DFT results

In-Ga-Zn oxide (amorphous, 1:3:2 metal atomic ratio), O atom (bonded to 1 Ga and 3 Zn; 3.62 Å from the defect) at an O vacancy holding one H (charge -1; as H on metal; the missing O was bonded to 1 In, 1 Ga and 2 Zn; nearest metals Ga at 1.5 Å, Zn at 1.9 Å, Zn at 2.6 Å, In at 2.7 Å and Ga at 3.6 Å) by r²SCAN (remark: not checked against measurements; a learned potential made the glass; it may ionize in a larger cell; metals trap two of the electrons, and in HSE06 such forms are almost never as stable as charge +1; without the cell's charged background, about 0.2 eV higher per unit of positive charge; with the core hole its sign may differ) -> initial-state O 1s binding-energy shift (relative to its element's mean in the defect-free film) -0.05 eV, initial-state O 1s binding-energy shift (relative to the same atom without the defect) -0.46 eV
amorphous ternary oxide containing indium and gallium in a mole ratio of 1 to 5, In atom (with a share of the trapped electrons; neighbours O at 2.10, 2.10, 2.37 and 2.57 Å; nearest metal In at 2.84 Å; 3.3 Å from the defect) at interstitial H (charge -1; as a hydroxyl; nearest metals Ga at 2.6 Å, Ga at 2.6 Å, In at 2.8 Å, Ga at 3.1 Å and Ga at 3.1 Å) by HSE06 ΔSCF on r²SCAN geometries (remark: not checked against measurements; a learned potential made the glass; metals trap two of the electrons, and in HSE06 such forms are almost never as stable as charge +1; without the cell's charged background, about 0.2 eV higher per unit of positive charge) -> core-level In 3d binding-energy shift (relative to its element's mean in the defect-free film) -0.60 eV
zinc-blende cadmium monosulfide, Ge(S) center, in the growth that favours it most, with chemical potentials relative to the elements of 0 eV for Ge and -1.61 eV for S by r²SCAN with HSE06 band edges (remark: not checked against measurements) -> formation energy with Fermi level at valence band top (charge +3) -0.06 eV, formation energy with Fermi level at valence band top (charge +2) 0.59 eV, formation energy with Fermi level at valence band top (charge +1) 1.46 eV, formation energy with Fermi level at valence band top (charge 0) 2.43 eV, formation energy with Fermi level at valence band top (charge -1) 4.11 eV, formation energy with Fermi level at valence band top (charge -2) 6.63 eV
K adatom defect in free-standing monolayer WS₂ (2H phase) by rev-vdW-DF2 (remark: depends on the cell's size; not checked against measurements) -> formation energy when neutral (from bcc K) -0.53 eV